formula; space group; theory; result
C₁₇H₁₀N₅O₈S₄; #2; rVV10; bulk modulus 17 GPa
Nb₂Al; #139; r²SCAN; "D(E) averaged from about 0.2 eV below to about 0.2 eV above EF 1.018 states/eV per atom; average Fermi velocity 2.826 10⁵ m/s; isotropic shear modulus μ (Hill approximation) 48.05 GPa; E_Hill 130.8 GPa; c11 218.0 GPa; c12 151.6 GPa"